Calculated properties

Task: estimate the DFT-r2SCAN result for Ti2VIr2CoAl2 (I222).
Answer: DOS near EF (about ±0.4 eV) 0.239 states/eV per atom, spin polarisation near the Fermi level 16.85 %, largest on-site spin moment 2.176 μ_B and energy per atom referenced to the P-4m2-ordered phase with 100% unlike pairs 46.52 meV atom⁻¹

Q: What does DFT-HSE06 give for orthorhombic Sn3PdAgAu7 (Imm2, no. 44)?
A: The DOS near EF (about ±0.4 eV) is 0.228 states/eV per atom.

Q: What does DFT-HSE06 give for rhombohedral MoAl (R-3m, no. 166)?
A: The DOS near EF (about ±0.4 eV) is 0.481 states/eV per atom and the relative energy E_rel (reference: C2/m structure) is 169.5 meV atom⁻¹.

Q: What does DFT-PBEsol give for monoclinic Co6Hf4CdMg3 (Pm, no. 6)?
A: The DOS near EF (about ±0.4 eV) is 0.808 states/eV per atom.

Q: What does HSEsol give for triclinic Ti10SeS7 (P1, no. 1) (on the lattice of Pt10SeS7)?
A: The DOS near EF (about ±0.4 eV) is 0.578 states/eV per atom.

Task: estimate the DFT-r2SCAN result for trigonal Mo3TiSe2Te6 (P3m1, no. 156) (-1.5% biaxial strain in the (0001) plane).
Answer: DOS near EF (about ±0.4 eV) 0.302 states/eV per atom

Q: What does DFT-r2SCAN give for Cu5Au5Sn2 (P2) (at 7.5 GPa)?
A: The DOS near EF (about ±0.4 eV) is 0.268 states/eV per atom.

Q: What does vdW-DF3-opt1 give for orthorhombic CrTa11 (Cmmm, no. 65)?
A: The DOS near EF (about ±0.4 eV) is 1.274 states/eV per atom.

Q: What does DFT-PBEsol give for orthorhombic CoVSi (Pnma, no. 62) (+3% biaxial strain in the (010) plane, other dimensions held)?
A: The DOS near EF (about ±0.4 eV) is 0.823 states/eV per atom, the energy difference ΔE with respect to the unstrained lattice is 30.92 meV atom⁻¹ and the mean in-plane stress σ∥ (positive = tensile) is 13.29 GPa.

Q: What does optPBE-vdW give for orthorhombic Ni5Ge (Cmme, no. 67) (no spin)?
A: The DOS near EF (about ±0.4 eV) is 1.416 states/eV per atom.

Q: What does EV93 give for orthorhombic Ni5Pt6Si (Cmmm, no. 65)?
A: The DOS near EF (about ±0.4 eV) is 1.191 states/eV per atom, the spin polarisation near the Fermi level is -46.76 % and the largest on-site spin moment is 0.789 μ_B.

Task: estimate the TM result for trigonal Al3SbAs2 (P-3m1, no. 164) (P3m1 order with 33% unlike pairs).
Answer: DOS near EF (about ±0.4 eV) 0.310 states/eV per atom and energy per atom referenced to the P-3m1-ordered phase with 33% unlike pairs 3.235 meV atom⁻¹

Task: estimate the DFT-HSE06 result for orthorhombic Ga6Ni5Mn (Immm, no. 71) (+2% biaxial strain in the (001) plane) (remark: not the ground state; doubtful: it relaxed to a cell whose proportions differ from the given one's by over 8%).
Answer: DOS near EF (about ±0.4 eV) 0.265 states/eV per atom, spin polarisation near the Fermi level -8.17 %, largest on-site spin moment 4.145 μ_B, energy difference ΔE with respect to the unstrained lattice 5.456 meV atom⁻¹ and mean in-plane stress σ∥ (positive = tensile) 2.899 GPa

Q: What does DFT (LDA) give for tetragonal RhCoZrMg (P-42m, no. 111)?
A: The DOS near EF (about ±0.4 eV) is 0.434 states/eV per atom.

Q: What does DFT-r2SCAN give for monoclinic Zn2Li9 (C2/m, no. 12)?
A: The DOS near EF (about ±0.4 eV) is 0.375 states/eV per atom.

Q: What does rev-vdW-DF2 give for monoclinic V2ZrHfS4Se4 (C2/m, no. 12)?
A: The DOS near EF (about ±0.4 eV) is 0.459 states/eV per atom, the spin polarisation near the Fermi level is 61.35 % and the largest on-site spin moment is 1.168 μ_B.

Task: estimate the rev-vdW-DF2 result for Ti4S5Se2Te (P3m1).
Answer: DOS near EF (about ±0.4 eV) 0.616 states/eV per atom

Task: estimate the WC result for monoclinic CuLa4O7 (C2/m, no. 12) (at 10 GPa).
Answer: DOS near EF (about ±0.4 eV) 0.060 states/eV per atom

Q: What does DFT-PBEsol give for tetragonal NiAu2Cr (I-4m2, no. 119) (on the lattice of CrPt2Ni)?
A: The DOS near EF (about ±0.4 eV) is 0.791 states/eV per atom and the largest on-site spin moment is 2.945 μ_B.

Q: What does DFT-r2SCAN give for monoclinic In3NAsSb (Cm, no. 8) (Cm order with 67% unlike pairs)?
A: The DOS near EF (about ±0.4 eV) is 0.163 states/eV per atom and the energy per atom referenced to the Cm-ordered phase with 33% unlike pairs is -69.75 meV atom⁻¹.

Q: What does DFT-PBEsol give for monoclinic Au3GaSbBi (P2_1/m, no. 11)?
A: The DOS near EF (about ±0.4 eV) is 0.373 states/eV per atom.

Task: estimate the DFT-r2SCAN result for orthorhombic AuAgPd2W2 (Imma, no. 74) (at 12 GPa).
Answer: DOS near EF (about ±0.4 eV) 0.414 states/eV per atom

Q: What does DFT-r2SCAN give for orthorhombic Mg6Ba2Si2Ge (Imm2, no. 44)?
A: The DOS near EF (about ±0.4 eV) is 0.359 states/eV per atom and the total energy with respect to the Amm2-ordered phase is 0.041 meV atom⁻¹.

Q: What does v2-sregTM give for monoclinic MnGeSe4 (P2/m, no. 10) (no spin)?
A: The DOS near EF (about ±0.4 eV) is 0.934 states/eV per atom.

Task: estimate the DFT-HSE06 result for rhombohedral VFeCo4S8 (R3m, no. 160).
Answer: DOS near EF (about ±0.4 eV) 0.345 states/eV per atom

Task: estimate the DFT (LDA) result for cubic Al12Cr (Im-3, no. 204).
Answer: DOS near EF (about ±0.4 eV) 0.393 states/eV per atom

Task: estimate the HISS result for HfZrFe4 (P-3m1).
Answer: DOS near EF (about ±0.4 eV) 0.291 states/eV per atom, spin polarisation near the Fermi level 41.29 % and largest on-site spin moment 3.051 μ_B

Q: What does DFT (LDA) give for hexagonal CuFe3 (P6_3/mmc, no. 194)?
A: The DOS near EF (about ±0.4 eV) is 1.215 states/eV per atom, the spin polarisation near the Fermi level is 29.32 %, the largest on-site spin moment is 1.432 μ_B, the magnetocrystalline anisotropy energy (positive for an easy axis) is -0.124 meV atom⁻¹, the MAE per unit volume (positive for easy-axis anisotropy) is -1.947 MJ/m³ and the local orbital moment on the most magnetic species is 0.028 μ_B.

Q: What does DFT-r2SCAN give for cubic GaHgIr2 (Fm-3m, no. 225) (remark: doubtful)?
A: The DOS near EF (about ±0.4 eV) is 0.371 states/eV per atom.

Task: estimate the r²SCAN+D3(BJ) result for triclinic AgSb2Br12 (P-1, no. 2) (+2.4% biaxial strain in the (001) plane, other dimensions held).
Answer: DOS near EF (about ±0.4 eV) 0.403 states/eV per atom, energy difference ΔE with respect to the unstrained lattice 3.779 meV atom⁻¹ and mean in-plane stress σ∥ (positive = tensile) 0.744 GPa

Q: What does DFT (LDA) give for orthorhombic Fe2AgSbTe4 (Aem2, no. 39)?
A: The DOS near EF (about ±0.4 eV) is 0.860 states/eV per atom, the spin polarisation near the Fermi level is 5.10 % and the largest on-site spin moment is 2.459 μ_B.

Q: What does DFT-r2SCAN give for orthorhombic NiCoBa2N2 (Pmmm, no. 47)?
A: The DOS near EF (about ±0.4 eV) is 0.434 states/eV per atom and the largest on-site spin moment is 1.441 μ_B.